First-principles data

Task: estimate the r²SCAN result for Fe$_{3}$Ni (space group Fm$\bar{3}$m) (remark: doubtful: the cell and its end members may not have kept one structure).
Answer: ΔH$_{mix}$ from the Im$\bar{3}$m end members Fe and Ni -62.23 meV per atom